According to HSE06, an O vacancy near the a-Al2O3/ZnO(11-20) interface (2.1 Å deep in the a-Al2O3 layer measured from interface 1, bonded to 3 Al) (remark: one site in one model; one charge is only metastable; a charge may be bound only by the small cell; this method missed its lab check) has a transition level above valence band of ZnO (+1/0) of 3.25 eV, a transition level below conduction band of ZnO (+1/0) of -0.73 eV, a transition level above valence band of amorphous Al2O3 (+1/0) of 3.12 eV and a transition level below conduction band of amorphous Al2O3 (+1/0) of 2.32 eV.